GeSb$_{2}$Se$_{4}$ (R-3m, no. 166) by r2SCAN+rVV10 shifted to the HSE06 gap → ordinary refractive index at 589 nm 5.53, refractive index n$_{c}$ at 589 nm 6.67
CuHg$_{2}$NiF$_{8}$ (P-1, no. 2) by r2SCAN+U shifted to the HSE06 gap → refractive index for 589 nm light polarised at an angle of 45° to the b-axis 1.68, index of refraction at 589 nm for light polarized 26° from the c-axis 1.75, refractive index for 589 nm light polarised at an angle of 46° to the b-axis 1.77
LaIrSi (P4/nmm, no. 129) by r2SCAN shifted to the HSE06 gap → ordinary refractive index at 589 nm 3.42, refractive index n$_{c}$ at 589 nm 2.64
K3WBr2Cl6 (C2/m) by r2SCAN+U+rVV10 shifted to the HSE06 gap → index of refraction at 589 nm for light polarized 3° from the c-axis 1.78, refractive index at 589 nm for light polarized almost perpendicular to the bc plane 1.86, index of refraction for b-polarized light (589 nm) 1.90
BiScIn$_{2}$O$_{6}$ (R3, no. 146) by r2SCAN shifted to the HSE06 gap + spin-orbit coupling → ordinary refractive index at 589 nm 2.35, refractive index n$_{c}$ at 589 nm 2.28
RbNa(O$_{2}$)$_{2}$ (P-1, no. 2) by r2SCAN shifted to the HSE06 gap → RI at 589 nm (vibration direction 42° from a) 1.66, index of refraction at 589 nm for light polarized 30° from the c-axis 1.73, refractive index for 589 nm light polarised at an angle of 46° to the b-axis 2.15
NiSb$_{2}$O$_{4}$ (P4$_{2}$/mbc, no. 135) by r2SCAN+U shifted to the HSE06 gap → ordinary refractive index at 589 nm 2.21, refractive index n$_{c}$ at 589 nm 2.25
C$_{28}$H$_{26}$CuN$_{4}$O$_{10}$ (P-1, no. 2) by r2SCAN+rVV10 shifted to the HSE06 gap → refractive index for 589 nm light polarised at an angle of 38° to the b-axis 1.61, index of refraction at 589 nm for light polarized 47° from the c-axis 1.68, RI at 589 nm (vibration direction 36° from a) 1.86
KAgVBr6 (C2) by r2SCAN+U+rVV10 shifted to the HSE06 gap → RI at 589 nm (vibration direction 29° from a) 1.72, index of refraction for b-polarized light (589 nm) 3.14, index of refraction at 589 nm for light polarized 34° from the c-axis 2.45
TcPoF$_{6}$ (C2/m, no. 12) by r2SCAN+rVV10 shifted to the HSE06 gap → RI at 589 nm (vibration direction 31° from a) 1.85, index of refraction at 589 nm for light polarized 11° from the c-axis 2.25, index of refraction for b-polarized light (589 nm) 2.41
AgCrSnSe3 (Cmcm) by r2SCAN shifted to the HSE06 gap → n (E ∥ a, λ = 589 nm) 4.00, index of refraction for b-polarized light (589 nm) 4.10, refractive index n$_{c}$ at 589 nm 4.29
Sr2CeS4 (Pbam) by r2SCAN+rVV10 shifted to the HSE06 gap → n (E ∥ a, λ = 589 nm) 2.49, index of refraction for b-polarized light (589 nm) 2.62, refractive index n$_{c}$ at 589 nm 2.60
C$_{7}$H$_{14}$MnO$_{12}$ (P-1, no. 2) by r2SCAN+U+rVV10 shifted to the HSE06 gap → RI at 589 nm (vibration direction 29° from a) 1.48, index of refraction at 589 nm for light polarized 40° from the c-axis 1.71, refractive index for 589 nm light polarised at an angle of 13° to the b-axis 1.90
Ba$_{4}$Nd$_{2}$Cu$_{2}$O$_{9}$ (P-4n2, no. 118) by r2SCAN shifted to the HSE06 gap → ordinary refractive index at 589 nm 2.00, refractive index n$_{c}$ at 589 nm 2.35
ErPaN2Se (I4mm) by r2SCAN shifted to the HSE06 gap → ordinary refractive index at 589 nm 3.30, refractive index n$_{c}$ at 589 nm 2.92
C12H12CoN4O4 (C2/c) by r2SCAN+rVV10 shifted to the HSE06 gap → index of refraction at 589 nm for light polarized 10° from the c-axis 1.63, index of refraction for b-polarized light (589 nm) 1.72, refractive index at 589 nm for light polarized almost perpendicular to the bc plane 1.88
LiNb$_{7}$O$_{12}$ (P2$_{1}$/c, no. 14) by r2SCAN shifted to the HSE06 gap → RI at 589 nm (vibration direction 6° from a) 2.13, RI at 589 nm (close to the ab-plane normal) 2.82, index of refraction for b-polarized light (589 nm) 3.09
PbHgCl$_{4}$ (C2/c, no. 15) by r2SCAN+rVV10 shifted to the HSE06 gap → index of refraction for b-polarized light (589 nm) 2.10, RI at 589 nm (vibration direction 8° from a) 2.10, RI at 589 nm (close to the ab-plane normal) 2.19
C8H12BiCu2I5N4 (P-1) by r2SCAN shifted to the HSE06 gap + spin-orbit coupling → index of refraction at 589 nm for light polarized 4° from the c-axis 2.17, refractive index for 589 nm light polarised at an angle of 24° to the b-axis 2.23, RI at 589 nm (vibration direction 15° from a) 2.52
C$_{11}$H$_{16}$Cl$_{2}$N$_{2}$O$_{2}$Zn (P-1, no. 2) by r2SCAN+rVV10 shifted to the HSE06 gap → index of refraction at 589 nm for light polarized 41° from the c-axis 1.62, RI at 589 nm (vibration direction 47° from a) 1.84, RI at 589 nm (vibration direction 50° from a) 1.98
Cs3NaCr2O8 (P-3m1) by r2SCAN shifted to the HSE06 gap → ordinary refractive index at 589 nm 1.89, refractive index n$_{c}$ at 589 nm 1.91
FrTlBr$_{2}$ (R-3m, no. 166) by r2SCAN+rVV10 shifted to the HSE06 gap → ordinary refractive index at 589 nm 1.94, refractive index n$_{c}$ at 589 nm 1.92
AgAs$_{2}$ (P2$_{1}$/c, no. 14) by r2SCAN shifted to the HSE06 gap → RI at 589 nm (vibration direction 43° from a) 3.59, index of refraction at 589 nm for light polarized 20° from the c-axis 4.39, index of refraction for b-polarized light (589 nm) 4.72
Li$_{3}$Ni$_{2}$Fe$_{2}$O$_{8}$ (P-1, no. 2) by r2SCAN+U shifted to the HSE06 gap → refractive index for 589 nm light polarised at an angle of 61° to the b-axis 2.62, refractive index for 589 nm light polarised at an angle of 38° to the b-axis 2.89, index of refraction at 589 nm for light polarized 20° from the c-axis 3.44
PbIn$_{2}$PuO$_{8}$ (Cmmm, no. 65) by r2SCAN shifted to the HSE06 gap → n (E ∥ a, λ = 589 nm) 2.51, index of refraction for b-polarized light (589 nm) 2.20, refractive index n$_{c}$ at 589 nm 2.62
CaCr(PO4)2 (P-3) by r2SCAN+U shifted to the HSE06 gap → ordinary refractive index at 589 nm 2.34, refractive index n$_{c}$ at 589 nm 2.56
SrAgSbSe$_{3}$ (P2$_{1}$/m, no. 11) by r2SCAN+rVV10 shifted to the HSE06 gap → n (E ∥ a, λ = 589 nm) 3.72, refractive index at 589 nm normal to the ab plane 3.83, index of refraction for b-polarized light (589 nm) 4.25
C$_{18}$H$_{20}$N$_{4}$NiO$_{6}$ (P-1, no. 2) by r2SCAN+rVV10 shifted to the HSE06 gap → RI at 589 nm (vibration direction 20° from a) 1.58, index of refraction at 589 nm for light polarized 14° from the c-axis 1.83, refractive index for 589 nm light polarised at an angle of 9° to the b-axis 1.92
RbLiPbO3 (P21/m) by r2SCAN shifted to the HSE06 gap → RI at 589 nm (vibration direction 27° from a) 1.90, index of refraction for b-polarized light (589 nm) 2.03, index of refraction at 589 nm for light polarized 47° from the c-axis 2.06
Li2CeAcTe4 (P2/m) by r2SCAN+rVV10 shifted to the HSE06 gap → RI (589 nm, ⊥ bc plane) 2.78, index of refraction for b-polarized light (589 nm) 2.86, refractive index n$_{c}$ at 589 nm 2.86
NaVIO$_{6}$ (P312, no. 149) by r2SCAN shifted to the HSE06 gap → ordinary refractive index at 589 nm 2.19, refractive index n$_{c}$ at 589 nm 1.86
sodium hexachloropalladate (P2$_{1}$/c, no. 14) by r2SCAN shifted to the HSE06 gap → RI at 589 nm (vibration direction 12° from a) 2.31, index of refraction for b-polarized light (589 nm) 2.33, index of refraction at 589 nm for light polarized 22° from the c-axis 2.35